First-principles data

1. SiS2OF6 [P1, No. 1]: HSE06 computed VBM–CBM gap 4.6 eV